crystal & symmetry & system & method & remark & result \\
\hline
cubic In$_{2}$O$_{3}$ & - & aluminum-tungsten pair (Al$_{\mathrm{In}}$–W$_{\mathrm{In}}$), charge +3, C1 symmetry, local vibrational mode: the only one found about its light atoms, mainly a stretch of O-Al & DFT (r2SCAN) & its lab check passed, but had no case like this & harmonic isotopic shift on replacing ¹⁶O with ¹⁸O at a site 1.82 Å from the defect's Al -15.6 cm-1 \\
cubic AlAs & - & carbon-vacancy pair (C$_{\mathrm{As}}$–V$_{\mathrm{As}}$), charge 0, Cs symmetry, local vibrational mode: the highest of 11 found about its light atoms, mainly a stretch of Al-C & DFT (r2SCAN) & the defect has a further local mode, which wasn't calculated & change in harmonic wavenumber when the defect's carbon-12 atom is replaced by carbon-13 -21.4 cm-1 \\
CuAu-I ordered In$_{0.5}$Ga$_{0.5}$As & P-4m2, No. 115 & sulfur-hydrogen pair (S$_{\mathrm{As}}$–H$_{\mathrm{i}}$), In and Ga in alternate (001) planes (the real alloy is mostly random), charge 0, Cs symmetry, local vibrational mode: the 2nd highest of 5, a bend or wag of H across its bond to Ga & DFT (r2SCAN) & - & harmonic frequency shift on replacing the defect's hydrogen with deuterium -228.3 cm-1; harmonic frequency ratio r = ω(H)/ω(D) for deuterium substitution of the defect's hydrogen 1.409 \\
wurtzite GaN & - & calcium-silicon pair (Ca$_{\mathrm{Ga}}$–Si$_{\mathrm{Ga}}$), charge 0, C1 symmetry, local vibrational mode: the 9th highest of 9, in a phonon gap & DFT (r2SCAN) & its lab check passed, but had no case like this & isotopic shift Δν in the harmonic approximation (³⁰Si relative to ²⁸Si at the Si atom of the defect) -5.8 cm-1; harmonic ¹⁴N → ¹⁵N isotope shift for an N atom 1.80 Å from the defect Si atom -1.8 cm-1 \\
diamond-cubic Ge & Fd-3m & C on Ge's site next to interstitial O, at the measured lattice, charge 0, Cs symmetry, local vibrational mode: the 4th highest of 5 & DFT (r2SCAN) & - & change in harmonic wavenumber when the defect's carbon-12 atom is replaced by carbon-13 -18.0 cm-1 \\
zinc-blende InP & F-43m, No. 216 & nitrogen-vacancy pair (N$_{\mathrm{P}}$–V$_{\mathrm{P}}$), charge +1, C1 symmetry, local vibrational mode: the 3rd highest of 3 & DFT (r2SCAN) & the structure may be metastable in r2SCAN & isotopic shift in harmonic frequency on replacing the defect's ¹⁴N with ¹⁵N -12.3 cm-1 \\
zinc-blende ZnSe & - & vacancy-hydrogen pair (V$_{\mathrm{Se}}$–H$_{\mathrm{i}}$), charge -1, C2v symmetry, local vibrational mode: the highest of 3, an asymmetric Zn-H-Zn stretch & DFT (r2SCAN) & the cell may be too small; rough, as the stretch pulls hard on its neighbours & harmonic frequency shift on replacing the defect's hydrogen with deuterium -406.4 cm-1; harmonic frequency ratio r = ω(H)/ω(D) for deuterium substitution of the defect's hydrogen 1.410 \\
diamond (C) & - & tin-carbon pair (Sn$_{\mathrm{C}}$–C$_{\mathrm{i}}$), charge +1, Cs symmetry, local vibrational mode: the 4th highest of 4 found about its light atoms, mostly of atoms other than the defect's C & DFT (r2SCAN) & the defect has a further local mode, which wasn't calculated & change in harmonic wavenumber when the defect's carbon-12 atom is replaced by carbon-13 -1.4 cm-1 \\
rhombohedral AlLaO$_{3}$ & R-3c, No. 167 & strontium-hydrogen pair (Sr$_{\mathrm{La}}$–H$_{\mathrm{i}}$), charge 0, C1 symmetry, local vibrational mode: the highest of 3, mainly a stretch of O-H & DFT (r2SCAN) & rough, as the stretch pulls hard on its neighbours & harmonic frequency shift on replacing the defect's hydrogen with deuterium -886.5 cm-1; harmonic frequency ratio r = ω(H)/ω(D) for deuterium substitution of the defect's hydrogen 1.372; harmonic isotopic shift on replacing ¹⁶O with ¹⁸O at a site 0.98 Å from the defect's H -11.0 cm-1 \\
ordered Hf$_{0.5}$Zr$_{0.5}$O$_{2}$ & Pc, No. 7 & carbon-strontium pair (C$_{\mathrm{O}}$–Sr$_{\mathrm{Hf}}$), polar orthorhombic phase, Hf and Zr in alternate (001) planes, charge 0, at a 3-fold site of O, C1 symmetry, local vibrational mode: the only one & DFT (r2SCAN) & its lab check passed, but had no case like this; the structure may be metastable in r2SCAN & change in harmonic wavenumber when the defect's carbon-12 atom is replaced by carbon-13 -29.1 cm-1 \\
4H-SiC & - & magnesium-silicon pair (Mg$_{\mathrm{Si}}$–Si$_{\mathrm{C}}$), 4H polytype, charge +3, Cs symmetry, local vibrational mode: the highest of 4, mainly a stretch of C-Si, in a phonon gap & DFT (r2SCAN) & its lab check passed, but had no case like this & isotopic shift Δν in the harmonic approximation (³⁰Si relative to ²⁸Si at the Si atom of the defect) -2.2 cm-1 \\
cubic GaAs & - & carbon-vacancy pair (C$_{\mathrm{As}}$–V$_{\mathrm{As}}$), charge 0, C1 symmetry, local vibrational mode: the highest of 3, mainly a stretch of Ga-C & DFT (r2SCAN) & - & change in harmonic wavenumber when the defect's carbon-12 atom is replaced by carbon-13 -22.4 cm-1 \\
cubic Sc2O3 & Ia-3 & Mg on Sc's site next to N on O's site, charge +3, C1 symmetry, local vibrational mode: the highest of 2, mainly a stretch of O-N & DFT (r2SCAN) & its lab check passed, but had no case like this & isotopic shift in harmonic frequency on replacing the defect's ¹⁴N with ¹⁵N -22.7 cm-1; harmonic isotopic shift on replacing ¹⁶O with ¹⁸O at a site 1.34 Å from the defect's N -20.5 cm-1 \\
zinc-blende CdTe & - & chlorine-hydrogen pair (Cl$_{\mathrm{Te}}$–H$_{\mathrm{i}}$), charge 0, Cs symmetry, local vibrational mode: the 3rd highest of 4, a bend or wag of H across its bonds to Cd and Cd & DFT (r2SCAN) & - & harmonic frequency shift on replacing the defect's hydrogen with deuterium -128.5 cm-1; harmonic frequency ratio r = ω(H)/ω(D) for deuterium substitution of the defect's hydrogen 1.402 \\
hexagonal La$_{2}$O$_{3}$ & - & silicon-vacancy pair (Si$_{\mathrm{La}}$–V$_{\mathrm{O}}$), charge +2, at a 6-fold site of O, C1 but nearly Cs symmetry, local vibrational mode: the 4th highest of 4 & DFT (r2SCAN) & its lab check passed, but had no case like this & isotopic shift Δν in the harmonic approximation (³⁰Si relative to ²⁸Si at the Si atom of the defect) -9.2 cm-1 \\
cubic Y2O3 & Ia-3 & F on O's site next to Si on Y's site, charge +2, C1 symmetry, local vibrational mode: the 4th highest of 4 & DFT (r2SCAN) & its lab check passed, but had no case like this & isotopic shift Δν in the harmonic approximation (³⁰Si relative to ²⁸Si at the Si atom of the defect) -3.2 cm-1 \\